{"formula": "Ga3AlAsSb3", "sg": "Pmm2", "case": "Mg substituting for Ga (next to 4 Sb), 1 in 12", "xc": "DFT-PBEsol", "calculated occupied-unoccupied gap [eV]": 0.000}
{"formula": "Ga4HgSb4Se", "sg": "R3m", "case": "germanium atom occupying a gallium lattice site (site 4 of 4), 1-in-16 replacement", "xc": "DFT-HSE06", "calculated occupied-unoccupied gap [eV]": 0.000}
{"formula": "AlGa3N3P", "sg": "Pm", "xc": "MS-B86bl", "remark": "doubtful: the k-points may have missed a band edge, or a crossing of bands", "calculated occupied-unoccupied gap [eV]": 0.064}
{"formula": "GaIn2P2Sb", "sg": "Cm", "case": "zinc atom occupying an indium lattice site (next to 3 P and 1 Sb), 1-in-12 replacement", "xc": "PBEsol+D3", "calculated occupied-unoccupied gap [eV]": 0.000}
{"formula": "In3As2Sb", "sg": "Pmm2", "case": "neutral In vacancy (site 3 of 4), 24-atom cell", "xc": "vdW-DF3-opt1", "calculated occupied-unoccupied gap [eV]": 0.000}
{"formula": "Y3RuO6", "sg": "R-3", "case": "neutral Y-on-Ru antisite (site 1 of 2), 40-atom cell", "xc": "r2SCAN0", "calculated occupied-unoccupied gap [eV]": 0.000, "total magnetic moment per cell [μB]": 3, "largest local spin magnetic moment μ_spin [μB]": 1.285}
{"formula": "PbS2Zn", "sg": "P3m1", "xc": "DFT (LDA)", "calculated occupied-unoccupied gap [eV]": 0.142}
{"formula": "Cl6MoNa3", "sg": "P-31c", "case": "neutral sodium-site vacancy (site 1 of 2), calculated in a cell of 40 atoms", "xc": "DFT-HSE06", "calculated occupied-unoccupied gap [eV]": 1.036, "total magnetic moment per cell [μB]": 11, "largest local spin magnetic moment μ_spin [μB]": 2.330}
{"formula": "O3SiZn", "sg": "Ibam", "case": "cobalt atom occupying a silicon lattice site, 1-in-8 replacement", "xc": "DFT-HSE06", "calculated occupied-unoccupied gap [eV]": 2.528, "total magnetic moment per cell [μB]": 5, "largest local spin magnetic moment μ_spin [μB]": 3.266}
{"formula": "ordered GaP0.25As0.5Sb0.25", "sg": "Amm2", "case": "neutral gallium-site vacancy (next to 2 As and 2 Sb), calculated in a cell of 32 atoms", "xc": "DFT-HSE06", "calculated occupied-unoccupied gap [eV]": 0.000}
{"formula": "AuCaNSr", "sg": "P21/m", "case": "barium atom occupying a calcium lattice site, 1-in-8 replacement", "xc": "DFT-HSE06", "calculated occupied-unoccupied gap [eV]": 0.000}
{"formula": "ordered In0.875Al0.125As0.375Sb0.625", "sg": "P3m1", "xc": "SG4", "calculated occupied-unoccupied gap [eV]": 0.000}
{"formula": "O2Ti(B)", "sg": "C2/m", "case": "vanadium atom occupying a titanium lattice site (5-fold site), 1-in-12 replacement", "xc": "DFT-PBEsol", "calculated occupied-unoccupied gap [eV]": 0.447}
{"formula": "Al2Ga3N4P", "sg": "Cm", "case": "neutral gallium-site vacancy (site 3 of 3), calculated in a cell of 30 atoms", "xc": "AM05", "calculated occupied-unoccupied gap [eV]": 0.000}
{"formula": "Bi2CaO6Zr", "sg": "R3", "case": "neutral oxygen-site vacancy (2-fold site), calculated in a cell of 30 atoms", "xc": "DFT-PBEsol", "calculated occupied-unoccupied gap [eV]": 1.142}
{"formula": "FeO4S", "sg": "Pnma", "case": "neutral lithium interstitial, calculated in a cell of 48 atoms", "xc": "SOGGA", "calculated occupied-unoccupied gap [eV]": 0.000}